First-principles data

## gaseous HNMe2, name: dimethylamine
binary-encounter-Bethe (BEB) theory on G0W0 levels//ωB97X-D3(BJ) results
remark: this method missed its lab check
peak electron-impact total ionization cross section (TICS): 8.86 Å²

## Ru(0001) surface with a monolayer of hydrogen adsorbed at fcc hollow sites, C atom (in a molecule with no bond to the surface; bonded to 3 H and C; one of 2 alike) of intact adsorbed SiMe3(NEt2), areal coverage of 0.99 per square nanometer
PBEsol ΔSCF on r2SCAN+rVV10 geometries results
remark: its lab check passed, but had no case like this; at best metastable, as a reacted form is lower
BE(C 1s) relative to the Fermi edge with single-line experimental calibration: 284.15 eV

## amorphous In-Ga-Zn oxide (In:Ga:Zn = 2:1:3), Ga atom (bonded to 4 O at 1.82 to 1.90 Å), defect-free, quenched sample 6
LAK on r2SCAN geometries results
remark: such values missed their lab check; a learned potential made the glass
quadrupole interaction constant C_Q of the ⁷¹Ga nucleus: 20.5 MHz

## an O vacancy with added 2 H near the interface of SiO2 on relaxed Si0.25Ge0.75(001), 0.0 Å into the amorphous SiO2 from interface 1
HSE06 results
remark: one site in one model; the passivant doesn't stay bonded at the defect
total spin moment in charge state +2: 0.00 μ_B